| crystal | symmetry | method | result |
|---|---|---|---|
| CsAgCl2 | P4/mmm, No. 123 | DFT (PBEsol) | density 4.155 g/cm³; mean distance to the nearest neighbour 3.128 Å; mean distance from Cs to its 6 nearest neighbours 3.146 Å; mean distance from Ag to its 6 nearest neighbours 3.146 Å |
| ordered In0.1Ga0.5Al0.4Sb | Pm, No. 6 | DFT (PBEsol) | density 5.046 g/cm³; mean distance to the nearest neighbour 2.659 Å; lattice constant a 7.550 Å; lattice constant b 4.384 Å; lattice constant c 17.96 Å; β of the conventional cell 97.93 ° |
| HfSi2N4 | P21/m, No. 11 | DFT (PBEsol) | density 5.590 g/cm³; mean distance to the nearest neighbour 1.786 Å; lattice constant a 7.861 Å; lattice constant b 3.060 Å; lattice constant c 7.918 Å; β of the conventional cell 114.9 ° |
| ordered CrTiHf0.5Zr0.5N3 | C2, No. 5 | DFT (PBE) | density 7.471 g/cm³; mean distance to the nearest neighbour 2.111 Å; lattice constant a 5.352 Å; lattice constant b 9.133 Å; lattice constant c 5.352 Å; β of the conventional cell 109.9 ° |